Calculations on polar orthorhombic (Pca21) Hf0.25Zr0.75O2 with La on 12.5% of the cation sites and compensating vacancies on 3.12% of the O sites (stress-free, one quasi-random Zr21Hf7La4O62 cell, single domain, axis 1 the long one and 3 along the polarization as counted from fluorite) with r²SCAN+rVV10 (remark: not checked against measurements; the polar phase is strongly distorted) yield a piezoelectric constant d33 of -1.0 pm/V, a piezoelectric constant d31 of 0.3 pm/V, a piezoelectric constant d32 of -1.7 pm/V, a piezoelectric constant d15 of 2.0 pm/V, a piezoelectric constant d24 of 9.1 pm/V and a piezoelectric constant d33,f of a clamped film (along c) of -1.53 pm/V.

Calculations on the reaction Si-H + HBr → Si-Br + H2 of one molecule with one Si-H bond in Si52N56H16 supercell representing Si-rich amorphous SiN:H with 13 at% H (one representative 1.48 Å bond, attacked Si coordinated by 1 H and 3 N, leaving H by 1 Si) with r²SCAN+rVV10 (remark: the glass is a bond-switching model; the molecule splits at another bond first) yield a zero-point correction to the reaction energy (from the free gas and the empty glass, with the by-product removed to the gas) of -0.10 eV.

With DFT-r2SCAN, we obtain for a Si dangling bond with three N back-bonds where As replaces the Si, near the Si3N4/GaN interface on the polar faces (interface 2, GaN (000-1) (N face)/amorphous Si3N4, d = 1.0 Å into the Si3N4) (remark: one site in one model; one charge is only metastable; the same calculation in HSE06 missed its lab check) a transition level above valence band of GaN (0/-1) of 2.69 eV.

Calculations on Ge_ad on free-standing ML h-BN with r²SCAN+rVV10 (remark: not checked against measurements) yield a formation energy when neutral (from diamond-structure Ge) of 3.39 eV.

Calculations on interstitial H near the interface of HfO2 on Ga-terminated GaAs(001) (0.7 Å into the amorphous HfO2 from interface 2, the lower cation-terminated (001) face of GaAs against HfO2, bonded to 1 O at charge +1, bonded to 1 O at charge -1) with DFT-HSE06 (remark: one site in one model; the H stays a proton, with its electrons on the stack's own atoms) yield a net spin moment (charge state -1) of 0.00 μB, a length of the H atom's shortest bond, to O (charge state -1) of 0.972 Å and an intrinsic atomic orbital (IAO) charge of the H atom (charge state -1) of 0.38 e.

With DD-RSH-CAM, we obtain for selenium incorporated on the oxygen sublattice (Se_{O}) in hafnon (HfSiO4) (remark: an unsure finite-size correction) a transition level above valence band (+6/+4) of 2.43 eV and a transition level below conduction band (+6/+4) of 6.46 eV.

With rev-vdW-DF2//r²SCAN+rVV10, we obtain for the reaction Br(g) → Br(surface) on initially clean Ir(100) after adsorption of 3.4 Br atoms per nm² (cell area 1.18 nm²) (remark: r2SCAN+rVV10 missed its lab check) a mean reaction energy (from zero up to this coverage) of -3.25 eV.

With r²SCAN-D4/SMD//B3LYP-D4, we obtain for wet-chemical oxidation of the Si-H bond in SiH(OH)2-H with an aqueous H2O2 solution (3 further explicit waters, etchant at 1 mol/L, a second alternative to the lowest path found, multistep oxidation) (remark: this method missed its lab check) a Gibbs energy barrier at 25 °C (largest rise from the reactants or any minimum reached first) of 63.9 kJ/mol.

Calculations on an O atom (bonded to 4 Zn; to 5 Zn without the defect; 3.02 Å from the defect) at interstitial H (charge -1; as a hydroxyl; nearest metals Zn at 2.3 Å, Zn at 2.3 Å, Zn at 2.4 Å, Zn at 2.6 Å and Zn at 2.9 Å) in non-crystalline Ga-Zn oxide of metal composition Ga:Zn = 1:5 with DFT-r2SCAN (remark: such values missed their lab check; a learned potential made the glass; it may ionize in a larger cell; metals trap two of the electrons, and in HSE06 such forms are almost never as stable as charge +1; includes a lasting rearrangement of the glass) yield a quadrupole coupling C_Q of ¹⁷O of 1.58 MHz and a field-gradient asymmetry η of 0.27.

With r²SCAN+rVV10, we obtain for an O dangling bond (backed by two Al) near the interface of amorphous Al2O3 on monolayer MoS2 (1.6 Å into the amorphous Al2O3 from interface 1, total charge 0, reaction: O-H + H′2 → O-H′ + HH′) (remark: one path at one site in one model; an end point may not be fully relaxed; more than one step, with one saddle converged; the path dips below its start; not checked against measurements) a forward barrier of 1.51 eV.

Calculations on one Ar atom on free-standing monolayer 1H-WS2 with a vacancy of one W and three of its S neighbours (cut from the upper face) with rev-vdW-DF2 on r²SCAN+rVV10 geometries (remark: r2SCAN+rVV10 missed its lab check on the few such cases measured; the defect has reconstructed, with an atom moved to another site) yield an adsorption energy (in its physisorption well on the upper side, negative if bound) of -0.143 eV and an energy relative to the free gas (in its well within the opening) of -0.136 eV.

With DD-PBE0 on HSE06 geometries, we obtain for the lanthanum-zinc pair (La_{Al}–Zn_{Al}) in corundum (Al2O3) (charge 0, spin 1/2, about C1 symmetry, nucleus: Zn with 4 O at 1.88 to 2.06 Å, part of the defect, 2.43 Å from the atom with the most spin) a quadrupole coupling eQVzz/h of ⁶⁷Zn of 26.1 MHz and a net spin on the atom (in its Voronoi cell) of -0.001 electrons.

With ωB97M-V/SMD//B3LYP-D4 with 12 explicit outer waters, we obtain for the aqueous equilibrium [Ti(H2O)6]³⁺ + H2PO4⁻ ⇌ [Ti(H2PO4)(H2O)5]²⁺ + H2O (ligand, in any protonation state: phosphate) (remark: this method missed its lab check; the method's mean absolute error on like measurements is 2.5 log units) a log10 of the binding constant at 25 °C of 0.7 and a standard Gibbs energy of reaction at 25 °C of -3.8 kJ/mol.

Calculations on NH3-promoted Si–N hydrolysis of the silicon nitride model cluster Si(NH2)2(OH)-N(SiH3)2 in water (3 additional explicit water molecules, 1 M etchant, associative mechanism) with ωB97M-V/C-PCM//B3LYP-D4 (remark: this method missed its lab check; the change with temperature is unreliable; probably overstates the barrier, as another protonated group would leave first; ωB97M-V's Si-N barriers are far below those from measured etch rates) yield a log10 of the Eyring rate per bond in s⁻¹ (80 °C, 1 mol/L of etchant) of -0.4.

Calculations on a bilayer of SnSSe (Se-Sn-S from the bottom) on ZrS2 in AbC AbC stacking (sites lettered from the bottom, anions in capitals, strained to a common lattice) with r²SCAN+rVV10 (remark: not checked against measurements) yield a computed band gap of 1.0 eV.

With transition-state theory with Eckart tunneling on PBE0-D3(BJ)//ωB97X-D3(BJ), we obtain for the gas-phase conversion of Ta(CH3)3(NH2)Cl to Ta(CH3)3(NH2)2 via protonolysis by NH3 with release of HCl (remark: the same calculation in ωB97M-V missed its lab check on rates; a lower saddle may exist) a log10 of the rate constant in cm³ molecule⁻¹ s⁻¹ (100 °C, high-pressure limit) of -23.2, a log10 of the rate constant in cm³ molecule⁻¹ s⁻¹ (200 °C, high-pressure limit) of -20.6, a log10 of the rate constant in cm³ molecule⁻¹ s⁻¹ (300 °C, high-pressure limit) of -19.1 and a log10 of the rate constant in cm³ molecule⁻¹ s⁻¹ (400 °C, high-pressure limit) of -18.2.

With DFT-HSE06, we obtain for the iron-germanium pair (Fe_{Ga}–Ge_{Ga}) in β-Ga2O3 (space group C2/m, No. 12) (most stable geometry for each charge state) (remark: the pair may not be bound; the supercell may bias an open shell's anisotropy; not checked against measurements) a lowest principal value of the elastic dipole (positive if it expands the crystal) (charge +2, Fermi level at the valence band top) of -3.7 eV, a middle principal value of the elastic dipole (positive if it expands the crystal) (charge +2, Fermi level at the valence band top) of -3.2 eV and a highest principal value of the elastic dipole (positive if it expands the crystal) (charge +2, Fermi level at the valence band top) of 2.8 eV.

Calculations on SiHI2 adsorbed on Ru/Si-terminated CsCl-type RuSi(110) precovered with 7.2 Cl per nm² (0.97 nm² cell) with RPBE//rev-vdW-DF2 (remark: the same calculation in rev-vdW-DF2 missed its lab check on clean surfaces; the layer rearranges into a higher form than its reference, and a lower one may exist) yield a formation energy (against HI(g), SiH4(g) and H2(g)) of -0.18 eV and a change in adsorption energy from the clean surface (positive if weaker) of 1.98 eV.

With r²SCAN+rVV10, we obtain for the band of the antisymmetric Ti-N stretch of N bonded to two C and Ti (mixed with the rock of CH3 bonded to N; one mode per cell) at the reacting site after the step Ti(NMe2)4 → Ti(NMe2)3* + NMe2* on Ru(0001), with a quarter layer of O in hcp hollows (2×2) (1.0 nm² cell) (remark: not checked against measurements; the product may have lower forms) an infrared intensity (per cell, field normal to the surface) of 2.3 km/mol.

With DD-PBE0 on HSE06 geometries, we obtain for the strontium-titanium pair (Sr_{Hf}–Ti_{Hf}) in monoclinic HfO2 (space group P2_1/c, No. 14) (charge -1, spin 1/2, about C1 symmetry, nucleus: O with 1 O at 2.12 Å and 3 Hf at 2.13 to 2.20 Å, with the most spin) (remark: this charge is never the stable one) an isotropic ¹⁷O hyperfine coupling a of -68.9 MHz, an axial ¹⁷O hyperfine coupling b (A∥ = a + 2b) of -94.7 MHz, a quadrupole coupling eQVzz/h of ¹⁷O of -8.74 MHz and a net spin on the atom (in its Voronoi cell) of 0.582 electrons.

Calculations on the zinc-fluorine pair (Zn_{Ga}–F_{i}) in GaN (charge state 0, C1 symmetry) with PBEsol at r²SCAN's lattice (remark: the structure may be metastable in r2SCAN) yield a bond length F-N (at the defect, 72-site cell, one k-point) of 1.526 Å.

With optB88-vdW//rev-vdW-DF2, we obtain for the reaction Ti(CH3CH(CH3)O)4* → Ti(CH3CH(CH3)O)3(CH3C(CH3)O)* + H* on Si/Ti-terminated Ti5Si3(0001) (remark: the same calculation in rev-vdW-DF2 missed its lab check; the program warned about an electronic state) an activation barrier from the adsorbed reactant of 0.63 eV and an energy of the transition state relative to the gas-phase reactant of -3.32 eV.

With HISS, we obtain for the tellurium-carbon pair (Te_{Si}–C_{i}) in Si (net spin moment: 0 μB for charge +2, 1 μB for charge +1) (remark: such values missed their lab check) a relaxation energy (charge +2, from the geometry of charge +1) of 0.81 eV, a Huang Rhys factor (charge +2, from the geometry of charge +1) of 25, an effective phonon energy (charge +2, along the +2/+1 configuration coordinate) of 32 meV, a relaxation energy (charge +1, from the geometry of charge +2) of 0.40 eV, a Huang Rhys factor (charge +1, from the geometry of charge +2) of 13 and an effective phonon energy (charge +1, along the +2/+1 configuration coordinate) of 31 meV.

With rev-vdW-DF2//r²SCAN+rVV10, we obtain for AlMe2(OiPr) adsorbed on bare Cu2O(111) (coverage 0.81 per nm², reacted: split into AlC4H10O (on Cu and O) and CH3 (on O), 1 Al-C bond opened) (remark: not checked against measurements; counts from the monomer, though the vapour can be largely dimers; other products may be lower) a reactive adsorption energy from the gas (negative if exothermic) of -3.36 eV.

With BEEF-vdW on rev-vdW-DF2 geometries, we obtain for an ordered monolayer of the carboxylic acid C19H38O2 (R-COOH → RCOO* + H*, R = octadecyl, H* on a surface anion) on bare rutile SnO2(110) (2.33 molecules per nm², 1 per cell) (remark: this kind of calculation missed its lab check; sensitive to the slab's thickness; such changes were mostly too negative) a change in work function on coating (the step in the vacuum level, with no band bending) of -1.87 eV.

Calculations on the zinc-hydrogen pair (Zn_{Al}–H_{i}) in AlN (charge +1, spin 1/2, about Cs symmetry, nucleus: Zn with 1 H at 1.85 Å, 3 N at 1.89 to 2.04 Å and 2 Al at 2.62 to 2.63 Å, part of the defect, 2.04 Å from the atom with the most spin) with DFT-HSE06 (remark: the isotropic part lacks core polarization) yield a principal ⁶⁷Zn hyperfine value (smallest in size) of -64.1 MHz, a principal ⁶⁷Zn hyperfine value (middle in size) of -84.5 MHz and a principal ⁶⁷Zn hyperfine value (largest in size) of -100 MHz.

With DFT-HSE06, we obtain for an O atom (bonded to 1 Zn at 1.99 Å and 3 In at 2.13 to 2.40 Å; 4.7 Å from the defect's centre; 4.4 Å into the amorphous InGaZn4O7 from the interface) at an O vacancy with added NH (charge 0; 1.2 Å into the amorphous InGaZn4O7 from the interface) in a stack of amorphous HfO2 on an amorphous InGaZn4O7 substrate (remark: one small model of the interface) an intrinsic-atomic-orbital (IAO) charge of O (ground state) of -0.98 e.

Calculations on an In atom (bonded to 6 O; 3.20 Å from the defect) at an O vacancy with one H 2.9 Å away (charge -1; as H on metal; the missing O was bonded to 4 Zn; the metals nearest to the vacant site are Zn at 1.5 Å, Zn at 1.6 Å, Zn at 1.8 Å, Zn at 2.3 Å and Zn at 3.2 Å) in non-crystalline In-Zn oxide of metal composition In:Zn = 1:2 with HSE06 on r²SCAN geometries (remark: such values missed their lab check, which had only other elements; a learned potential made the glass; it may ionize in a larger cell; metals trap two of the electrons, and in HSE06 such forms are almost never as stable as charge +1) yield a quadrupole coupling C_Q of ¹¹⁵In of 159 MHz.

Calculations on a gallium antisite on the arsenic site (Ga_{As}) in GaAs (most stable geometry for each charge state) with DFT-r2SCAN (remark: the spin is unsure) yield a lowest principal value of the elastic dipole (positive if it expands the crystal) (charge 0) of -4.7 eV, a middle principal value of the elastic dipole (positive if it expands the crystal) (charge 0) of 6.1 eV and a highest principal value of the elastic dipole (positive if it expands the crystal) (charge 0) of 6.1 eV.

Calculations on a surface O atom (bonded to 3 Zn, and to Sn of the adsorbate; 0.2 Å above the adsorbate-free surface's top heavy atom) beside the adsorbed product of the step Sn(NMe2)4 → Sn(NMe2)3* + NMe2* on bare wurtzite ZnO(10-10) (coverage 0.75 per nm²) with PBEsol ΔSCF on r²SCAN+rVV10 geometries (remark: its lab check passed, but had no case like this; the product may have lower forms) yield a core-level O 1s binding energy (from the vacuum level of the adsorbate-free surface, calibrated to one measured line) of 535.75 eV and a core-level O 1s binding-energy shift (relative to the substrate's own line) of 0.14 eV.

With RPBE//rev-vdW-DF2, we obtain for the reaction Ta(CH3)3(NH2)Cl2* → Ta(CH3)3Cl2* + NH2* on N-terminated ε-TaN(10-11) (remark: this method puts whole depositions too far uphill; a bond is so stretched that an adsorbate may be little more than its pieces; a pose with a barely broken bond is lower) a reaction energy (each species adsorbed separately) of -1.79 eV.

Calculations on an O atom (bonded to 2 In and 2 Zn; 2.86 Å from the defect) at an O vacancy (charge 0; the missing O was bonded to 2 In and 2 Zn; nearest metals In at 1.4 Å, Zn at 1.7 Å, In at 2.6 Å, Zn at 2.7 Å and Zn at 3.0 Å) in amorphous In-Zn oxide (In:Zn = 1:1) with DFT-r2SCAN (remark: not checked against measurements; a learned potential made the glass; it may ionize in a larger cell; with the core hole its sign may differ) yield an initial-state O 1s binding-energy shift (relative to its element's mean in the defect-free film) of 0.22 eV and an initial-state O 1s binding-energy shift (relative to the same atom without the defect) of 0.10 eV.